r2SCAN+rVV10 predicts that C<sub>10</sub>H<sub>8</sub>BrN<sub>3</sub>O<sub>2</sub> (space group P-1) has an E<sub>f</sub> of 0.0 eV per atom.
r2SCAN+U predicts that Li<sub>4</sub>FeCrO<sub>6</sub> (space group P1) has an E<sub>f</sub> of -2.0 eV per atom.
r²SCAN gives thulium barium copper oxide (space group Pmmm) an E<sub>f</sub> of -2.1 eV per atom.
r²SCAN gives Ag<sub>6</sub>Al (space group C2/m) an E<sub>f</sub> of 0.0 eV per atom.